crystal & symmetry & case & method & density of states within about 0.4 eV of the Fermi level [states/eV per atom] \\
\hline
CoGa$_{5}$ & I4/mcm, tetragonal & neutral V$_{Co}$, supercell size: 24 atoms & HSEsol & 0.272 \\